DFT results

Task: estimate the HSE06 hybrid DFT result for Y6Zn4GaSn [C2/m].
Answer: calculated electronic band gap 0.00 eV